DFT results

formula	space group	method	result
NdOs2	P63/mmc	r2SCAN meta-GGA	bare Drude plasma energy 3.94 eV; lowest of the three principal unscreened plasma energies 3.87 eV; lowest plasmon excitation energy 14.93 eV; quasi-static Q_LSPR (−ε_1/ε_2) at 633 nm 0.13; solar absorptance of an opaque sample 36 %; luminous transmittance of a 10 nm thick film 15 %
HfCuAu	P4/mmm	r2SCAN meta-GGA	bare Drude plasma energy 3.15 eV; lowest of the three principal unscreened plasma energies 2.44 eV; lowest plasmon excitation energy 11.51 eV; solar absorptance of an opaque sample 48 %; luminous transmittance of a 10 nm thick film 23 %; spectral extent of optical hyperbolicity 0.00 eV
Mg2 Ni1 Rh1	P4/mmm, tetragonal	r2SCAN meta-GGA	bare Drude plasma energy 5.27 eV; lowest of the three principal unscreened plasma energies 5.06 eV; lowest plasmon excitation energy 14.96 eV; quasi-static Q_LSPR (−ε_1/ε_2) at 633 nm 0.57; solar absorptance of an opaque sample 35 %; luminous transmittance of a 10 nm thick film 30 %
Ag6 Ge2 Y1	P4/mmm, tetragonal	r2SCAN meta-GGA	bare Drude plasma energy 5.19 eV; lowest of the three principal unscreened plasma energies 4.79 eV; lowest plasmon excitation energy 10.60 eV; quasi-static Q_LSPR (−ε_1/ε_2) at 633 nm 0.73; solar absorptance of an opaque sample 32 %; luminous transmittance of a 10 nm thick film 36 %